DFT results

| Crystal | Case | Functional | Remark | ΔE relative to the polar Pca2_1 phase [meV per formula unit] |
|---|---|---|---|---|
| Eu-doped tetragonal (P42/nmc) HfO2 with Eu on 12.5% of cation sites and compensating vacancies on 3.12% of O sites | no applied stress, one SQS realization with cell contents Hf28Eu4O62 | DFT (LDA) | the same calculation in r2SCAN+rVV10 missed its lab check; the tetragonal cell is distorted, and is tetragonal only on average | -28.0 |
| antipolar orthorhombic (Pbca) Hf0.75Zr0.25O2 with Ga on 12.5% of the cation sites and compensating vacancies on 3.12% of the O sites | stress-free, one quasi-random Hf21Zr7Ga4O62 cell | DFT-PBEsol | not checked against measurements | 16.1 |
| monoclinic (P21/c) HfO2 with Ba on 6.25% of the cation sites and Ta on 12.5% of the cation sites | stress-free, one quasi-random Hf26Ta4Ba2O64 cell | DFT (r2SCAN) | not checked against measurements | -70.1 |
| tetragonal Hf0.5Zr0.5O2 (P42/nmc) doped with carbon on 1.56% of the anion sites, charge-balanced by oxygen vacancies on 1.56% of the O sites | no applied stress, one SQS realization with cell contents Hf16Zr16CO62 | DFT (LDA) | the same calculation in r2SCAN+rVV10 missed its lab check | 12.2 |
| P21/c-phase ZrO2 with 3.12% of the cation sites taken by Y and 1.56% of the anion sites taken by H | no applied stress, one SQS realization with cell contents Zr31YO63H | DFT (r2SCAN) | not checked against measurements | -47.3 |
| tetragonal (P42/nmc) HfO2 with Ga on 9.38% of the cation sites and V on 9.38% of the cation sites | stress-free, one quasi-random Hf26Ga3V3O64 cell | DFT (r2SCAN) | the same calculation in r2SCAN+rVV10 missed its lab check; the tetragonal cell is distorted, and is tetragonal only on average | -32.3 |
| orthorhombic antipolar Hf0.5Zr0.5O2 (space group No. 61, Pbca) containing barium on 6.25% and niobium on 12.5% of its cation sites | no applied stress, one SQS realization with cell contents Hf13Zr13Nb4Ba2O64 | DFT-PBEsol | not checked against measurements | -17.2 |
| Eu-doped tetragonal (P42/nmc) Hf0.5Zr0.5O2 with Eu on 6.25% of cation sites and compensating vacancies on 1.56% of O sites | no applied stress, one SQS realization with cell contents Hf15Zr15Eu2O63 | HSE06 on r2SCAN+rVV10 geometries | the same calculation in r2SCAN+rVV10 missed its lab check | 19.8 |